Simulation summary

According to HSE06+D3(BJ), an O vacancy with added 2 H near the interface of amorphous SiO2 on monolayer MoS2 (1.8 Å into the amorphous SiO2 from interface 1) (remark: one site in one model; the passivant doesn't stay bonded at the defect) has a total spin moment in charge state +4 of 0.00 Bohr magnetons.
At the PBEsol (partly with r2SCAN force constants) + T-matrix and Boltzmann transport level, Au on In's site in bixbyite In2O3 [Ia-3] (S6-symmetric In site, neutral, 1e20 defects/cm³) (remark: the same calculation in r2SCAN missed its lab check) shows a mean phonon scattering rate at 0.5 THz due solely to defect-induced IFC changes of 0.032 ns⁻¹, a mean phonon scattering rate at 1 THz due solely to defect-induced IFC changes of 0.42 ns⁻¹, a mean phonon scattering rate at 1.5 THz due solely to defect-induced IFC changes of 1.8 ns⁻¹, a mean phonon scattering rate at 2 THz due solely to defect-induced IFC changes of 5.8 ns⁻¹, a mean phonon scattering rate at 3 THz due solely to defect-induced IFC changes of 30 ns⁻¹ and a mean phonon scattering rate at 4 THz due solely to defect-induced IFC changes of 45 ns⁻¹.
At the DD-RSH-CAM level, Se on O's site in HfSiO4 [I41/amd] (remark: an unsure finite-size correction) shows a (6+/4+) charge transition level above the VBM of 2.43 eV and a (6+/4+) charge transition level below the CBM of 6.46 eV.
According to RPBE on rescaled r2SCAN geometries, an unsupported (0001) film with a thickness of 2.4 nm, made of TaSi2 (tantalum disilicide) [P6222] (thickness of 11 atomic planes) has a Fermi-level DOS per atom of 0.571 states/(eV atom).
At the transition-state theory on HSE06-D3(BJ)//r2SCAN+rVV10 with a ωB97M-V cluster correction level, the reaction Zn-O-H* + Zr(NMe2)4 → Zn-O-Zr(NMe2)3* + HNMe2 (next cycle's ligand exchange; following O-H* + ZnMe2 → O-ZnMe* + CH4 and then O-ZnMe* + H2O → O-Zn(OH)* + CH4; the grafted Zn is bonded to one O and one OH of the surface) on (101) face of α-cristobalite (SiO2) bearing 4.9 single silanols (≡Si–OH) per square nanometre (slab area 1.63 nm² per cell) (remark: r2SCAN+rVV10 missed its lab check on barriers; a barrierless path may exist; the products lie above the transition state) shows a log10 k for the surface reaction of the adsorbed reactant (k in s⁻¹, 100 °C) of 8.3, a log10 k for the surface reaction of the adsorbed reactant (k in s⁻¹, 200 °C) of 9.3, a log10 k for the surface reaction of the adsorbed reactant (k in s⁻¹, 300 °C) of 9.9 and a log10 k for the surface reaction of the adsorbed reactant (k in s⁻¹, 400 °C) of 10.3.
At the DFT-r2SCAN level, the (110) surface of SrF2 (strontium difluoride) [Fm-3m] (fluorite-type structure, 16.4 Å slab, stepped termination in a 4.09 × 11.58 Å cell) (remark: may be a surface state) shows an energy to raise an electron from the highest filled state to the vacuum level of 7.21 eV.
According to DLPNO-CCSD(T)/CBS//B3LYP-D4 plus ωB97M-V/SMD solvation, H2O2 oxidation of the Si–H bond of the Si model cluster SiH(SiH3)F–H in water (3 extra explicit H2O, [etchant] = 1 M, multistep oxidation pathway) (remark: this method missed its lab check; in ωB97M-V/SMD it lies below a neighboring minimum, so is no barrier from that side) has a G(TS1) − G(separated reactants) for Si–O bond formation with H transfer at 25 °C of 51.0 kJ mol⁻¹.
At the r2SCAN on HSE06 geometries level, the point defect Au_i in α-aluminum(III) oxide [R-3c] (charge 0, spin 1/2, about C1 symmetry, nucleus: Au with 3 O at 2.13 to 2.23 Å and 4 Al at 2.28 to 2.41 Å, part of the defect and with the most spin) (remark: this charge is never the stable one) shows a Voronoi atomic spin population ρ of 0.229 electrons.
At the rev-vdW-DF2 level, Si2Cl6* → SiCl2SiCl3* + Cl* on Si-terminated Mo3Si(110) with 8.9 Si/nm² preadsorbed (cell cross-section 1.35 nm^2) (remark: this method missed its lab check on clean surfaces' barriers; the saddle is mainly another motion than the bond's breaking) shows a forward activation barrier from the adsorbed reactant of 0.51 eV and an E_TS relative to the gas-phase reactant of -0.10 eV.
According to ωB97M-V/C-PCM//B3LYP-D4, HF2⁻-induced Si–H bond rupture in Si(SiH3)3-H (a molecular model of silicon) in aqueous media (with 4 extra explicit water molecules and 1 M etchant, via a direct route with no adduct, other than the lowest route identified) (remark: this method missed its lab check) has a Gibbs free energy of activation ΔG‡ at 25 °C for the greatest climb from the reactants or any previously reached minimum of 105.6 kJ mol⁻¹.
At the PBEsol ΔSCF on r2SCAN+rVV10 geometries level, a C atom (bonded to H, 2 C and Ru; one of 5 alike) of intact adsorbed (benzene)(1,3-cyclohexadiene)ruthenium on Ru(0001)-(2×2) with 0.25 ML of O in hcp sites (surface concentration Γ = 0.99 nm⁻²) (remark: not checked against measurements; partly dissociated, with a bond stretched by over 18%; at best metastable, as a reacted form is lower) shows a core-level C 1s binding-energy shift (relative to C bonded to H, 2 C and Ru in gaseous Ru(C6H6)(chd), a weighted mean over 10 such atoms, after adding the adsorbate-free surface's work function) of -0.09 eV.
According to RPBE, Co diffusion along the coincident-site Ru(0001)/TiN(111) heterointerface (N-terminated TiN) (16:13 supercell match, relative rotation 13.9°, with the strain (0.3% and 0.3%) applied to TiN) (remark: the same calculation in r2SCAN missed its lab check; an idealized interface) has an activation enthalpy of diffusion in the [2-1-10] direction, including any defect formation enthalpy of 2.56 eV, an activation enthalpy of diffusion in the [01-10] direction, including any defect formation enthalpy of 2.56 eV, a minimum activation energy over directions, referenced to bulk diffusion of -2.02 eV and a ΔQ + E_seg for the direction of lowest activation energy, with ΔQ = Q_gb − Q_bulk of -2.34 eV.
At the DFT-r2SCAN level, a Ga vacancy near the Al2O3/In0.5Ga0.5As(001) (As-terminated) interface (In0.5Ga0.5As side of interface 1 (upper As-terminated (001) face, against Al2O3), 8.3 Å deep, coordinated by 4 As) (remark: one site in one model; one charge is only metastable; the defect moves or rebonds away from this site; not converged with the cell's size; the same calculation in HSE06 missed its lab check) shows a +1/0 trap level above the In0.5Ga0.5As valence band edge of 0.61 eV and a +1/-3 trap level above the In0.5Ga0.5As valence band edge of 0.32 eV.
At the r2SCAN+rVV10 level, the half-OH, half-H terminated Ge(100)-(2×1) surface (one of each per dimer, every OH on the same side of the row) with Cl in place of 2.3 OH per nm² (1.28 nm^2 surface supercell) (remark: from a provisional projection) shows a bond-averaged Cl-Ge ICOHP for added Cl atoms with Ge coordination number 1 of -6.19 eV and an ICOBI-derived mean bond order of Cl–Ge bonds formed by added Cl having 1 Ge in the first coordination shell of 0.87.
According to r2SCAN+rVV10, a rutile TiO2 supercell (16 formula units) with 1 La and 1 P substituting for Ti atoms (relaxed to zero stress, lowest-energy configuration sampled, SG P1) (remark: not checked against measurements; the rutile cell is partly reconstructed; the rutile cell can't hold a distortion that may lower it) has a largest oxygen shift from the ideal position of 0.73 Å.
According to harmonic transition-state theory on r2SCAN+rVV10//rev-vdW-DF2, the reaction Zr(N(CH3)2)3(Cp)* → Zr(N(CH3)2)2(Cp)* + N(CH3)2* on Al-terminated D023-ZrAl3(110) (remark: the same calculation in rev-vdW-DF2 missed its lab check on barriers) has a log10 k_f(200 °C) in s⁻¹ of 9.3, a log10 k_f(300 °C) in s⁻¹ of 9.8, a log10 k_f(400 °C) in s⁻¹ of 10.0, a 300 °C reverse rate constant per site at unit coverages, log10(k/s⁻¹) of -8.2 and a common logarithm of the reaction probability per molecule striking the surface from the gas at 300 °C of 0.0.
At the HSE06-D3//r2SCAN+rVV10 level, PH3 on a GaN(10-10) slab terminated by one OH per top Ga atom and one H per top N atom (molecularly adsorbed at 1.01 per nm²) (remark: not checked against measurements) shows an adsorption energy, negative when adsorption is favourable of -0.39 eV.
At the ωB97X-D3(BJ) level, the gas-phase formation of Al(CH3CH2O)(CH3)Cl and CH4 from Al(CH3)2Cl and CH3CH2OH by protonolysis shows a length of the new aluminum–oxygen bond in the first reaction product of 1.68 Å, a MBO of the newly formed Al–O bond in product 1 of 1.21, a net atomic charge of Al in the first product by Hirshfeld partitioning of 0.60 e, a r(H–C) for the bond formed in the second product of 1.10 Å and a H–C Mayer bond order in the second product (new bond) of 1.00.
According to B2GP-PLYP-D3(BJ)//ωB97X-D3(BJ), gaseous VCp(OH) (name: (cyclopentadienyl)(hydroxo)vanadium) (remark: not checked against measurements) has an IE_v of 6.96 eV and an adiabatic ionization energy of 6.84 eV.
At the r2SCAN+rVV10 level, the band of the antisymmetric Al-F stretch of F bonded to two Al (one mode per cell) at the reacting site after the step MoF6 → MoF5* + F* on Al(111) (clean) (supercell cross-section 1.1 nm²) (remark: the product may have lower forms) shows a mean bond length ⟨r⟩ of the stretching bonds of 1.884 Å and a Cartesian spring constant between the bonded atoms along the internuclear axis of 5.0 eV/Å².
At the RPBE//rev-vdW-DF2 level, the surface reaction RhCl(PF3)2_ads → Rh(PF3)2_ads + Cl_ads on Rh(211) with 7.9 × 10¹⁴ cm⁻² of preadsorbed CH3 (cell cross-section 1.78 nm^2) (remark: the layer rearranges into a higher form than its reference, and a lower one may exist; a pose with a barely broken bond is lower; an adsorbed state may be short-lived; the barrier may be too high, as the path starts above the reactants' lowest state; the saddle has no imaginary mode on a rigid slab; the search may have missed a lower arrangement of the layer; the reactant is unbound in this method, so this means little) shows a forward activation barrier from the adsorbed reactant of 0.57 eV.
At the PBEsol on HSE06 geometries level, the (Mn_i + Au_Si) complex in Si (elemental silicon) (charge 0, spin 2, about Cs symmetry, nucleus: Si with 4 Si at 2.35 to 2.42 Å and 1 Mn at 2.77 Å, 2.77 Å from the atom with the most spin) (remark: sensitive to the k-mesh; the isotropic part lacks core polarization) shows an isotropic hyperfine constant a(²⁹Si) of -1.88 MHz and a b(²⁹Si) (A∥ = a + 2b) of -1.16 MHz.
According to LAK on r2SCAN geometries, Si-substituted GaP (F-43m, P-site dopant fraction 6.25%, dopant concentration 1.5×10²¹ cm⁻³) (periodically doped with neutral impurities, r2SCAN cell parameters from before doping, excluding SOC) (remark: not checked against measurements; the mass is rough, as the band is strongly mixed) has a band velocity at E_F normalised to the undoped value after correction for band folding by the dopant array of 1.02.
At the DFT-PBEsol level, Ti-substituted Pca2₁ Hf0.75Zr0.25O2, 3.12% of cation sites (fully relaxed, single Hf23Zr8TiO64 SQS) (remark: not checked against measurements) shows an ε_∞ (mean) of 5.31.
At the PBEsol on rescaled r2SCAN geometries level, an unsupported (112) film with a thickness of 0.66 nm, made of NbP (niobium monophosphide) [I41md] (non-symmetric slab, 6 layers of atoms, niobium-terminated upper face decorated with ordered chlorine adatoms at an areal density of 3.4 nm⁻²) (remark: not checked against measurements) shows an energy of adsorption per chlorine atom from 1/2 Cl2, negative when bound, neglecting zero-point vibrations of -3.27 eV.
According to B2GP-PLYP-D3(BJ)//ωB97X-D3(BJ), the gas-phase dissociative electron attachment e⁻ + VCl3(NEt2) → VCl2(NEt2)⁻ + Cl (remark: not checked against measurements; spin-contaminated) has a 0 K thermochemical threshold energy of 1.09 eV.
According to LAK on r2SCAN geometries, an In atom (bonded to 6 O; 3.97 Å from the defect) at an O vacancy holding two H (charge 0; as two H on metals; the missing O was bonded to 3 In; nearest metals In at 1.9 Å, In at 2.3 Å, In at 2.4 Å, Zn at 3.2 Å and Zn at 3.3 Å) in amorphous indium-zinc oxide (1:1 In:Zn) (remark: such values missed their lab check, which had only other elements; a learned potential made the glass; includes a lasting rearrangement of the glass) has a ¹¹⁵In nuclear quadrupole coupling constant (C_Q) of 108 MHz.
According to RPBE on r2SCAN geometries, interstitial Nb in Ta2C [P-3m1] (remark: not checked against measurements; a lower, disordered structure isn't counted) has a solution energy of Nb relative to bulk Nb of 8.14 eV.
At the RPBE level, substitutional Ti on the Ni sublattice at the NiAl(110)/N-terminated wurtzite AlN(000-1) coincidence interface (one solute atom per 0.93 nm², with AlN strained 3.7% and -2.7% to fit a 8:11 surface-cell match at 12.4° rotation) (remark: the same calculation in r2SCAN missed its lab check; an idealized interface, with no sites tried inside the AlN; the conductor would break within itself first) shows a Rice-Wang change in work of separation per solute atom, solute on the NiAl fracture surface (negative if embrittling) of -0.46 eV.
According to LDA on r2SCAN+rVV10 geometries, substitutional aluminum at the Hf site in the 180° polarization domain wall lying on (010) in Pca2_1 HfO2 (tetragonal pattern conserved, polar layers in registry, ε_biax = +1% perpendicular to the polar axis, q = -1, defect at (0, 0, 0) in fractional coordinates of the non-polar parent cell, 53 Å² of wall per defect, O remains in its cation tetrahedron during motion) (remark: not checked against measurements; uncorrected for its images' field, which can attract the wall) has a highest overall energy barrier for domain-wall motion past the defect in the easier direction of 0.700 eV and an overall migration barrier of the domain wall past the defect in the harder direction of 0.700 eV.
According to r2SCAN+rVV10, the band of the bend of NH bonded to two Si (mixed with the antisymmetric Si-N stretch of NH bonded to two Si; one mode per cell) at the reacting site after the step O-H* + Hf(NMe2)4 → O-Hf(NMe2)3* + HNMe2 on β-Si3N4(0001) with 6.0 OH and 6.0 NH per nm² (1.5 nm² cell) (remark: the product may have lower forms) has an assigned motion's contribution to the vibrational band of 74 %.
At the vdW-DF2 level, trimethylchlorosilane (TMCS) adsorbed on clean Cu(110) (molecularly adsorbed at 0.93 per nm²) (remark: the same calculation in r2SCAN+rVV10 missed its lab check) shows an adsorption energy, negative when adsorption is favourable of -0.44 eV.